DFT results

Formula & Space group & Functional & Average distance from the Pt site to its 12 nearest neighbors [Å] \\
\hline
Pt4CoFe3 & C2/m, No. 12 & GGA-PBEsol & 2.660 \\
Pt4Pd5 & C2/m, No. 12 & r²SCAN & 2.774 \\